First-principles data

r2SCAN predicts that orthorhombic Ti5W3In2 (Pmmm) has a density of 9.84 g/cm³, an energy above competing phases of 13 meV/atom, a cohesive energy of 5.39 eV/atom and a states at Fermi level of 0.59 per eV per atom.

r2SCAN gives hexagonal LaN (lanthanum mononitride) (P63/mmc) a density of 7.11 g/cm³ and a cohesive energy of 5.84 eV/atom. When LaN (Fm-3m) is measured, the density is 6.73 g/cm³ and the cohesive energy is 289 kcal/mol (six-coordinate structure).